| Compound | Space group | Functional | Remark | Electron band mass [m₀] |
|---|---|---|---|---|
| carbon diselenide | Pbcn, no. 60 | LDA | doubtful | 1.40 |
| La2NiZrO6 | R-3, no. 148 | r²SCAN | not the ground state; doubtful | 1.36 |